Within LAK, PdMnO2 (R-3m) is found to have a DOS within ~0.2 eV of E_F of 0.449 states/eV per atom, a mean Fermi velocity ⟨v_F⟩ of 3.258 10⁵ m/s, a spin polarisation near the Fermi level of 55.46 % and a highest spin moment of any atom of 3.756 Bohr magnetons.
Within r2SCAN+rVV10, ZrMoS2Te2 (P-6m2) is found to have a cell volume per atom of 24.0 Å³/atom.
SrNi2Cu3 (No. 191) was studied in BLYP (remark: doubtful), where its DOS within ~0.2 eV of E_F equals 0.576 states/eV per atom.
Hg4MgS5 (R3m) was studied in r2SCAN meta-GGA (remark: doubtful), where its average κ_L at 300 K equals 1.248 W/(m·K), its lattice thermal conductivity κ_L along c at 300 K equals 0.531 W/(m·K) and its directionally averaged lattice thermal conductivity at 300 K without isotope scattering equals 1.265 W/(m·K).
Within r2SCAN+SOC, TaNb5N6 (P-6m2) is found to have a cell volume per atom of 10.6 Å³/atom.
Within GGA-PBEsol, BeCd2ZnSe4 (No. 160) is found to have an effective mass of electrons of 0.09 m0.
Within PET-MAD-S 1.6 (machine-learned potential), In6PN4Sb (No. 156) is found to have a cell volume per atom of 19.8 Å³/atom.
Within HSE06 hybrid DFT, K2TlI3 (No. 71) is found to have a calculated band gap E_g of 4.08 eV.